First-principles data

A neutral vacant platinum site (next to 4 Ag and 8 Pt) in Ag5Pt3 in P4/mmm, no. 123 (platinum-rich, 32 atoms/cell) was studied in HSE06 hybrid DFT (remark: doubtful: it includes the strain energy of another functional's geometry), where its defect formation energy equals 0.9 eV. Within DFT-LDA, the neutral oxygen interstitial in ordered Sn0.5Ge0.25Si0.25 in Cm, no. 8 (24 atoms per supercell, pure elements as reference) (remark: doubtful: it includes the strain energy of another functional's geometry) is found to have a defect formation energy of -2.6 eV.